[r²SCAN+rVV10] WSeS (space group P-3m1), at 600 K: median group speed of heat-carrying modes in the direction of poorest heat conduction = 1.3 km/s, median τ of heat-carrying phonons along the direction of lowest κ = 93 ps